Simulation summary

r²SCAN with a full core hole predicts that an O atom (neighbours Zn at 1.86 Å (which has 3 O), Ga at 1.87 Å (4 O), Ga at 1.91 Å (4 O); 2.46 Å from the defect) at an O vacancy (charge 0; the missing O was bonded to 2 Ga and 2 Zn; nearest metals Ga at 1.4 Å, Zn at 1.6 Å, Zn at 2.3 Å, Ga at 2.4 Å and Zn at 3.5 Å) in amorphous InGaZnO4 (a-InGaZnO4) (1 eV smearing, energy calibration from the experimental ZnO peak position) (remark: such values missed their lab check; a learned potential made the glass) has an onset of the O K-edge absorption (where the cross-section reaches 0.25 Mb) of 532.69 eV, a centroid of the O K-edge absorption (over 528 to 548 eV) of 538.82 eV, a peak energy of the O K-edge absorption (1st of 4 peaks) of 534.0 eV, a peak energy of the O K-edge absorption (2nd of 4 peaks) of 535.7 eV, a peak energy of the O K-edge absorption (3rd of 4 peaks) of 539.7 eV and a peak energy of the O K-edge absorption (4th of 4 peaks) of 544.1 eV.
LAK with a full core hole on r²SCAN geometries gives an O atom (neighbours Ga at 1.82 Å (which has 4 O), Zn at 1.98 Å (4 O), Zn at 2.04 Å (4 O), Zn at 2.13 Å (5 O)) in amorphous In-Ga-Zn oxide (In:Ga:Zn = 1:1:4) (defect-free, quenched sample 3, 1 eV broadening, energy scale calibrated to ZnO's measured peak) (remark: such values missed their lab check; a learned potential made the glass) an onset of the O K-edge absorption (where the cross-section reaches 0.25 Mb) of 532.26 eV, a centroid of the O K-edge absorption (over 528 to 548 eV) of 538.74 eV, a peak energy of the O K-edge absorption (1st of 2 peaks) of 535.8 eV and a peak energy of the O K-edge absorption (2nd of 2 peaks) of 538.7 eV.
LAK with a full core hole on r²SCAN geometries predicts that an O atom (neighbours Ga at 1.93 Å (which has 4 O), Zn at 2.00 Å (4 O), Zn at 2.00 Å (4 O), In at 2.51 Å (5 O); 2.87 Å from the defect) at an O vacancy (charge +2; the missing O was bonded to 1 In and 2 Zn; nearest metals In at 2.3 Å, Zn at 2.6 Å, Zn at 2.9 Å, Zn at 2.9 Å and Zn at 3.1 Å) in amorphous In-Ga-Zn oxide (In:Ga:Zn = 1:3:6) (1 eV broadening, energy scale calibrated to ZnO's measured peak) (remark: such values missed their lab check; a learned potential made the glass) has an onset of the O K-edge absorption (where the cross-section reaches 0.25 Mb) of 531.69 eV, a centroid of the O K-edge absorption (over 528 to 548 eV) of 538.09 eV, a peak energy of the O K-edge absorption (1st of 2 peaks) of 535.8 eV and a peak energy of the O K-edge absorption (2nd of 2 peaks) of 541.4 eV.
r²SCAN with half a core hole gives an O atom (neighbours Zn at 1.99 Å (which has 4 O), In at 2.13 Å (6 O), In at 2.21 Å (5 O), In at 2.31 Å (6 O)) in In-Ga-Zn oxide (amorphous, 5:1:3 metal atomic ratio) (melt-quench model no. 2, without defects, 1 eV smearing, energy calibration from the experimental ZnO peak position) (remark: such values missed their lab check; a learned potential made the glass) an onset of the O K-edge absorption (where the cross-section reaches 0.25 Mb) of 531.15 eV, a centroid of the O K-edge absorption (over 528 to 548 eV) of 538.44 eV, a peak energy of the O K-edge absorption (1st of 2 peaks) of 533.6 eV and a peak energy of the O K-edge absorption (2nd of 2 peaks) of 538.1 eV.
r²SCAN with a full core hole predicts that an O atom (neighbours Ga at 1.84 Å (which has 4 O), In at 2.08 Å (5 O), In at 2.13 Å (5 O); 2.16 Å from the defect) at an O vacancy (charge +2; the missing O was bonded to 4 In; nearest metals In at 2.3 Å, In at 2.3 Å, In at 2.5 Å, In at 3.0 Å and In at 3.2 Å) in amorphous oxide of In and Ga in the atomic ratio 3:1 (1 eV smearing, energy calibration from the experimental ZnO peak position) (remark: such values missed their lab check; a learned potential made the glass; includes a lasting rearrangement of the glass) has an onset of the O K-edge absorption (where the cross-section reaches 0.25 Mb) of 531.92 eV, a centroid of the O K-edge absorption (over 528 to 548 eV) of 538.23 eV and a peak energy of the O K-edge absorption (the only peak) of 536.4 eV.
r²SCAN with half a core hole predicts that the O atom (of those within 4 Å) whose 1s level changes most at an O vacancy (charge 0) in amorphous In2O3 (a-In2O3) (remark: such values missed their lab check; a learned potential made the glass; most sites may ionize in a larger cell; some sites aren't minima in HSE06; some sites include a lasting rearrangement of the glass) has an onset of the O K-edge absorption (where the cross-section reaches 0.25 Mb, with 1 eV broadening, calibrated to ZnO's measured peak, mean over 12 sites) of 530.82 eV, an onset of the O K-edge absorption (where the cross-section reaches 0.25 Mb, with 1 eV broadening, calibrated to ZnO's measured peak, lowest of 12 sites) of 530.04 eV, an onset of the O K-edge absorption (where the cross-section reaches 0.25 Mb, with 1 eV broadening, calibrated to ZnO's measured peak, highest of 12 sites) of 531.25 eV, a scatter (1σ) of the onset of the O K-edge absorption (over 12 sites) of 0.34 eV, an onset of the O K-edge absorption (where the cross-section reaches 0.25 Mb, with 1 eV broadening, calibrated to ZnO's measured peak, mean over the 5 sites where it's bonded to 3 In) of 530.69 eV and an onset of the O K-edge absorption (where the cross-section reaches 0.25 Mb, with 1 eV broadening, calibrated to ZnO's measured peak, mean over the 7 sites where it's bonded to 4 In) of 530.92 eV.
r²SCAN with half a core hole predicts that an O atom (of a hydroxyl; neighbours Zn at 2.05 Å (which has 4 O), Zn at 2.09 Å (4 O), Zn at 2.13 Å (5 O); H at 0.968 Å; 0.97 Å from the defect) at interstitial H (charge +1; as a hydroxyl; nearest metals Zn at 2.3 Å, Zn at 2.4 Å, Zn at 2.5 Å, Zn at 2.6 Å and Zn at 2.7 Å) in amorphous oxide of In and Zn in the atomic ratio 1:3 (1 eV smearing, energy calibration from the experimental ZnO peak position) (remark: such values missed their lab check; a learned potential made the glass) has an onset of the O K-edge absorption (where the cross-section reaches 0.25 Mb) of 533.42 eV, a centroid of the O K-edge absorption (over 528 to 548 eV) of 540.09 eV, a peak energy of the O K-edge absorption (1st of 2 peaks) of 535.4 eV and a peak energy of the O K-edge absorption (2nd of 2 peaks) of 538.8 eV.
r²SCAN with half a core hole predicts that an O atom (neighbours Ga at 1.84 Å (which has 4 O), Ga at 1.87 Å (4 O), Ga at 2.01 Å (5 O)) in amorphous Ga2O3 (a-Ga2O3) (melt-quench model no. 4, without defects, 1 eV smearing, energy calibration from the experimental ZnO peak position) (remark: such values missed their lab check; a learned potential made the glass) has an onset of the O K-edge absorption (where the cross-section reaches 0.25 Mb) of 532.73 eV, a centroid of the O K-edge absorption (over 528 to 548 eV) of 539.61 eV, a peak energy of the O K-edge absorption (1st of 4 peaks) of 535.5 eV, a peak energy of the O K-edge absorption (2nd of 4 peaks) of 539.0 eV, a peak energy of the O K-edge absorption (3rd of 4 peaks) of 541.6 eV and a peak energy of the O K-edge absorption (4th of 4 peaks) of 545.9 eV.
r²SCAN with a full core hole predicts that an O atom (neighbours Ga at 1.90 Å (which has 5 O), In at 2.09 Å (5 O), In at 2.22 Å (6 O)) in amorphous In-Ga-Zn oxide (In:Ga:Zn = 1:3:2) (defect-free, quenched sample 2, 1 eV broadening, energy scale calibrated to ZnO's measured peak) (remark: such values missed their lab check; a learned potential made the glass) has an onset of the O K-edge absorption (where the cross-section reaches 0.25 Mb) of 531.48 eV, a centroid of the O K-edge absorption (over 528 to 548 eV) of 538.63 eV, a peak energy of the O K-edge absorption (1st of 4 peaks) of 533.1 eV, a peak energy of the O K-edge absorption (2nd of 4 peaks) of 541.3 eV, a peak energy of the O K-edge absorption (3rd of 4 peaks) of 543.4 eV and a peak energy of the O K-edge absorption (4th of 4 peaks) of 546.2 eV.
LAK with a full core hole on r²SCAN geometries predicts that an O atom (neighbours Ga at 1.84 Å (which has 4 O), Ga at 1.85 Å (4 O), In at 2.12 Å (6 O)) in amorphous oxide of In and Ga in the atomic ratio 1:1 (melt-quench model no. 1, without defects, 1 eV smearing, energy calibration from the experimental ZnO peak position) (remark: such values missed their lab check; a learned potential made the glass) has an onset of the O K-edge absorption (where the cross-section reaches 0.25 Mb) of 532.32 eV, a centroid of the O K-edge absorption (over 528 to 548 eV) of 539.01 eV, a peak energy of the O K-edge absorption (1st of 3 peaks) of 534.0 eV, a peak energy of the O K-edge absorption (2nd of 3 peaks) of 536.3 eV and a peak energy of the O K-edge absorption (3rd of 3 peaks) of 538.7 eV.
LAK with a full core hole on r²SCAN geometries gives an O atom (neighbours Ga at 1.91 Å (which has 4 O), In at 2.16 Å (5 O), In at 2.18 Å (6 O), In at 2.33 Å (6 O); 2.5 Å from the defect) at an O vacancy (charge 0; the missing O was bonded to 3 In and 1 Ga; nearest metals In at 2.1 Å, In at 2.1 Å, Ga at 2.2 Å, In at 2.4 Å and In at 2.6 Å) in amorphous In-Ga-Zn oxide (In:Ga:Zn = 3:1:1) (1 eV broadening, energy scale calibrated to ZnO's measured peak) (remark: such values missed their lab check; a learned potential made the glass; it may ionize in a larger cell) an onset of the O K-edge absorption (where the cross-section reaches 0.25 Mb) of 531.81 eV, a centroid of the O K-edge absorption (over 528 to 548 eV) of 538.46 eV, a peak energy of the O K-edge absorption (1st of 4 peaks) of 534.2 eV, a peak energy of the O K-edge absorption (2nd of 4 peaks) of 538.5 eV, a peak energy of the O K-edge absorption (3rd of 4 peaks) of 540.4 eV and a peak energy of the O K-edge absorption (4th of 4 peaks) of 546.2 eV.
LAK with a full core hole on r²SCAN geometries predicts that an O atom (of a hydroxyl; neighbours Ga at 2.07 Å (which has 5 O), In at 2.23 Å (6 O), In at 2.25 Å (5 O); H at 0.978 Å; 0.98 Å from the defect) at interstitial H (charge +1; as a hydroxyl; nearest metals Ga at 2.5 Å, In at 2.7 Å, Zn at 2.7 Å, In at 2.9 Å and Ga at 2.9 Å) in In-Ga-Zn oxide (amorphous, 1:2:1 metal atomic ratio) (1 eV smearing, energy calibration from the experimental ZnO peak position) (remark: such values missed their lab check; a learned potential made the glass) has an onset of the O K-edge absorption (where the cross-section reaches 0.25 Mb) of 533.81 eV, a centroid of the O K-edge absorption (over 528 to 548 eV) of 539.72 eV, a peak energy of the O K-edge absorption (1st of 3 peaks) of 536.2 eV, a peak energy of the O K-edge absorption (2nd of 3 peaks) of 538.5 eV and a peak energy of the O K-edge absorption (3rd of 3 peaks) of 545.9 eV.
r²SCAN with half a core hole predicts that an O atom (neighbours Zn at 1.92 Å (which has 5 O), In at 2.00 Å (5 O), In at 2.06 Å (6 O)) in amorphous In-Ga-Zn oxide (In:Ga:Zn = 4:1:1) (defect-free, quenched sample 2, 1 eV broadening, energy scale calibrated to ZnO's measured peak) (remark: such values missed their lab check; a learned potential made the glass) has an onset of the O K-edge absorption (where the cross-section reaches 0.25 Mb) of 531.47 eV, a centroid of the O K-edge absorption (over 528 to 548 eV) of 538.92 eV, a peak energy of the O K-edge absorption (1st of 2 peaks) of 535.7 eV and a peak energy of the O K-edge absorption (2nd of 2 peaks) of 544.1 eV.
r²SCAN with a full core hole gives an O atom (neighbours In at 2.07 Å (which has 5 O), In at 2.13 Å (5 O), In at 2.15 Å (5 O), Zn at 2.20 Å (4 O)) in amorphous In-Ga-Zn oxide (In:Ga:Zn = 2:1:2) (defect-free, quenched sample 3, 1 eV broadening, energy scale calibrated to ZnO's measured peak) (remark: such values missed their lab check; a learned potential made the glass) an onset of the O K-edge absorption (where the cross-section reaches 0.25 Mb) of 531.59 eV, a centroid of the O K-edge absorption (over 528 to 548 eV) of 538.40 eV, a peak energy of the O K-edge absorption (1st of 3 peaks) of 533.2 eV, a peak energy of the O K-edge absorption (2nd of 3 peaks) of 538.6 eV and a peak energy of the O K-edge absorption (3rd of 3 peaks) of 541.6 eV.
LAK with a full core hole on r²SCAN geometries predicts that the mean spectrum of 8 random O atoms in In-Ga-Zn oxide (amorphous, 2:1:1 metal atomic ratio) (melt-quench model no. 3, without defects, 1 eV smearing, energy calibration from the experimental ZnO peak position) (remark: such values missed their lab check; a learned potential made the glass) has an onset of the O K-edge absorption (where the cross-section reaches 0.25 Mb) of 531.56 eV, a centroid of the O K-edge absorption (over 528 to 548 eV) of 538.32 eV, a peak energy of the O K-edge absorption (1st of 2 peaks) of 533.5 eV and a peak energy of the O K-edge absorption (2nd of 2 peaks) of 538.5 eV.
LAK with a full core hole on r²SCAN geometries predicts that an O atom (neighbours In at 2.09 Å (which has 5 O), In at 2.19 Å (6 O), In at 2.37 Å (6 O), In at 2.45 Å (6 O)) in In-Ga-Zn oxide (amorphous, 5:1:6 metal atomic ratio) (melt-quench model no. 3, without defects, 1 eV smearing, energy calibration from the experimental ZnO peak position) (remark: such values missed their lab check; a learned potential made the glass) has an onset of the O K-edge absorption (where the cross-section reaches 0.25 Mb) of 531.04 eV, a centroid of the O K-edge absorption (over 528 to 548 eV) of 537.87 eV, a peak energy of the O K-edge absorption (1st of 2 peaks) of 532.4 eV and a peak energy of the O K-edge absorption (2nd of 2 peaks) of 537.9 eV.